Simulation summary

With PBE, we obtain for Sn2GeSiO8 [No. 82] an electron effective mass m* of 0.19 m₀. With optB88-vdW, we obtain for Hf2Zr2C3P [No. 166] a cell volume per atom of 14.2 Å³ per atom. Calculations on ZrSnHf2Si2O12 [No. 5] (-3% uniaxial strain along [010], other dimensions held) with LDA yield a mean NN distance of 1.745 angstrom, a shortest bond length from Sn to its first coordination sphere of 1.908 angstrom and a longest Sn–neighbour distance in the first coordination sphere of 1.912 angstrom. With PBE, we obtain for Mg6S3SeTe2 [No. 156] a cell volume per atom of 27.2 Å³ per atom.